First-principles data

Crystal; Case; Functional; Remark; net Ni deposition per ALD cycle at 200 °C [atoms/nm²]; net Si deposition per ALD cycle at 200 °C [atoms/nm²]
thermal ALD of NiSi2 on Si-terminated NiSi2(111) from NiCp(NO), then SiHCl3, then H2; doses: 10 Pa for 2 s then 100 Pa for 10 s then 100 Pa for 10 s, with 5 s purges; a mean-field microkinetic model on rev-vdW-DF2 (worse than guessing on published processes); "this model missed its lab check; growth from the precursor alone may be false; the model has no sink for the precursor's carbon, so any that stays limits growth; some by-products' volatility is assumed; saturation is unsure, as dense layers rebuild the surface; no growth of NiSi2, with solid Si3N4 favoured; that may be false, as this functional puts deposition too far uphill; not yet steady"; 0.010; 0.0058